First-principles data

Task: estimate the PET-OMat-S (machine-learned potential) result for Sr2SbSnP (P21/m).
Answer: average volume per atom 34.2 Å³/atom